Calculated properties

According to PBEsol, calcium titanium oxide (CaTiO3) (space group Pm-3m) (on the lattice of SrTiO3) has an average nearest-neighbor distance of 2.109 Å and a Ca-site bond length averaged over the 12 nearest neighbours of 2.755 Å. According to PBE, MoCr2 intermetallic (space group Fd-3m) (on the lattice of TaCr2) has an average nearest-neighbor distance of 2.595 Å and a Mo-site bond length averaged over the 16 nearest neighbours of 2.909 Å. According to r2SCAN, Zn4SiGe3N8 (space group P1) (+2.4% uniaxial strain along [010], other dimensions held) has an average nearest-neighbor distance of 1.863 Å, a distance from silicon to the closest atom in its first coordination shell of 1.753 Å and a distance from Si to its farthest first-shell neighbor of 1.793 Å. According to r2SCAN, Cd2GeSiO6 (space group R3) (+2.4% uniaxial strain along [0001], other dimensions held) has an average nearest-neighbor distance of 1.899 Å, a distance from cadmium to the closest atom in its first coordination shell of 2.197 Å and a distance from Cd to its farthest first-shell neighbor of 2.203 Å. At the PBEsol level, Sn2SbBr (space group P-6m2) (on the lattice of Sn2SbCl) shows an average nearest-neighbor distance of 3.062 Å and a Br-site bond length averaged over the 6 nearest neighbours of 3.140 Å. At the PBE level, a two-dimensional structure of tantalum molybdenum sulfide (Ta4MoS10) (+1.6% biaxial strain in its plane) shows an average nearest-neighbor distance of 2.471 Å, a vertical distance between the top and bottom atoms of 3.127 Å, a distance from sulfur to the closest atom in its first coordination shell of 2.438 Å and a distance from S to its farthest first-shell neighbor of 2.514 Å. At the PBE level, aluminum gallium antimonide (AlGa3Sb4) (space group P-43m) (-3.6% biaxial strain in the (110) plane, other dimensions held) shows an average nearest-neighbor distance of 2.616 Å, a distance from antimony to the closest atom in its first coordination shell of 2.615 Å and a distance from Sb to its farthest first-shell neighbor of 2.643 Å. According to LDA, Y2GaAl3N6 (space group P3m1) (on the lattice of Sc2GaAl3N6) has an average nearest-neighbor distance of 2.061 Å and an Y-site bond length averaged over the 6 nearest neighbours of 2.239 Å. At the PBE level, GeSi3C3Sn (space group P3m1) (+1.6% uniaxial strain along [11-20], other dimensions held) shows an average nearest-neighbor distance of 1.972 Å, a distance from tin to the closest atom in its first coordination shell of 2.141 Å and a distance from Sn to its farthest first-shell neighbor of 2.146 Å. At the PBEsol level, LiPd4CuAl2 (space group R-3m) (on the lattice of LiPd4AgAl2) shows an average nearest-neighbor distance of 2.624 Å and a Cu-site bond length averaged over the 14 nearest neighbours of 2.806 Å. At the PBEsol level, Li5SbO5 (space group C2/m) (+3% uniaxial strain along [001], other dimensions held) shows an average nearest-neighbor distance of 1.994 Å, a distance from lithium to the closest atom in its first coordination shell of 1.974 Å and a distance from Li to its farthest first-shell neighbor of 2.236 Å. At the PBEsol level, CoNi3Ge2Si2 (space group Pm) (+4.5% biaxial strain in the (001) plane, other dimensions held) shows an average nearest-neighbor distance of 2.338 Å, a distance from cobalt to the closest atom in its first coordination shell of 2.271 Å and a distance from Co to its farthest first-shell neighbor of 2.997 Å.